Simulation summary

Ca2Ag9Sn (R-3m, #166) by r²SCAN → principal component of the electric field gradient at the calcium site -0.01 ×10²¹ V/m², principal component of the electric field gradient at the tin site -8.57 ×10²¹ V/m², (V_xx − V_yy)/V_zz at the Sn site 0.00